## trigonal Y₂ZrZn₃ [#164]
PET-OMAD-S (machine-learned potential) results
lowest optical-branch frequency at the BZ center (negative for an imaginary mode): 79.51 cm-1

## hexagonal SrPtZn [#194]
PET-OMat-S (machine-learned potential) results
lowest optical-branch frequency at the BZ center (negative for an imaginary mode): 51.35 cm-1

## Ba2SrIn [I-4]
PBEsol results
lowest optical-branch frequency at the BZ center (negative for an imaginary mode): 16.57 cm-1

## K2MnH6 [Fm-3m]
PET-OMat-S (machine-learned potential) results
lowest optical-branch frequency at the BZ center (negative for an imaginary mode): 106.0 cm-1

## TiSnTaS6 [Cm]
rVV10 results
lowest optical-branch frequency at the BZ center (negative for an imaginary mode): 45.07 cm-1

## monoclinic TiBi₄ [#15]
PBEsol results
remark: doubtful: it relaxed to a cell whose proportions differ from the given one's by over 8%
lowest optical-branch frequency at the BZ center (negative for an imaginary mode): 28.42 cm-1

## rhombohedral CaTaN₂ [#166]
PET-MAD-S 1.6 (machine-learned potential) results
lowest optical-branch frequency at the BZ center (negative for an imaginary mode): 171.6 cm-1

## Sc3Mo4 [I4/mmm]
PBEsol results
lowest optical-branch frequency at the BZ center (negative for an imaginary mode): 63.17 cm-1

## Al4NP3 [R3m]
MACE-MPA-0+D3(BJ) (machine-learned potential) results
lowest optical-branch frequency at the BZ center (negative for an imaginary mode): 81.98 cm-1

## tetragonal In₂Se₅ [#87]
PET-MAD-S 1.6 (machine-learned potential) results
lowest optical-branch frequency at the BZ center (negative for an imaginary mode): 46.86 cm-1

## orthorhombic MnCoAlB₂ [#38]
PBEsol results
lowest optical-branch frequency at the BZ center (negative for an imaginary mode): 187.2 cm-1

## cubic HfRhNiSn [#216]
SevenNet-0 (machine-learned potential) results
lowest optical-branch frequency at the BZ center (negative for an imaginary mode): 39.63 cm-1

## monoclinic Co₅Pt₂ [#12]
EAM (force field) results
lowest optical-branch frequency at the BZ center (negative for an imaginary mode): 81.07 cm-1

## Ag9Cu [P4/m]
MACE-MPA-0 (machine-learned potential) results
lowest optical-branch frequency at the BZ center (negative for an imaginary mode): 70.18 cm-1

## Ca2Ag6Zn [P-3m1]
PBEsol results
lowest optical-branch frequency at the BZ center (negative for an imaginary mode): 63.95 cm-1

## tetragonal Ta₂WCu [#123]
PBEsol results
lowest optical-branch frequency at the BZ center (negative for an imaginary mode): 102.0 cm-1

## Li2PtO3 [C2/m]
PBEsol results
lowest optical-branch frequency at the BZ center (negative for an imaginary mode): 147.1 cm-1

## tetragonal SrMg₂InSn [#107]
PET-MAD-S 1.6 (machine-learned potential) results
lowest optical-branch frequency at the BZ center (negative for an imaginary mode): 67.98 cm-1

## trigonal Hf₂Ni₃CuAl₂ [#156]
PBEsol results
lowest optical-branch frequency at the BZ center (negative for an imaginary mode): 103.7 cm-1

## tetragonal Ca₂BiAs [#123]
PBEsol results
lowest optical-branch frequency at the BZ center (negative for an imaginary mode): 49.96 cm-1

## orthorhombic NbMo₄ [#69]
PET-MAD-S 1.6 (machine-learned potential) results
lowest optical-branch frequency at the BZ center (negative for an imaginary mode): 82.88 cm-1

## monoclinic bismuth pyrotitanate [#12]
PBEsol results
lowest optical-branch frequency at the BZ center (negative for an imaginary mode): 73.50 cm-1

## rhombohedral ordered W₁.₅Mo₁.₅Al [#155]
PET-MAD-S 1.6 (machine-learned potential) results
lowest optical-branch frequency at the BZ center (negative for an imaginary mode): 118.9 cm-1

## triclinic HgTeCl [#2]
PET-OMAD-S+D3(BJ) (machine-learned potential) results
lowest optical-branch frequency at the BZ center (negative for an imaginary mode): 37.60 cm-1